DFT results

| formula | space group | system | method | surface formation energy [J/m²] |
|---|---|---|---|---|
| AgSbTe2 | R-3m | (11-20) surface, 8.6 Å film | PET-OMAD-S (machine-learned potential) | 0.39 |